Crystal, Case, Method, Quadrupole coupling eQVzz/h of ¹¹⁵In [MHz], Net spin on the atom (in its Voronoi cell) [electrons]
bixbyite diindium trioxide, "Tc atom occupying an In lattice site (Tc_In), charge +2, spin 1, on the In site with 6 O at a mean 2.19 Å, about C2 symmetry, nucleus: In with 6 O at 2.15 to 2.34 Å, 3.4 Å from the atom with the most spin, mean of 2 alike", r2SCAN on HSE06 geometries, 187, 0.008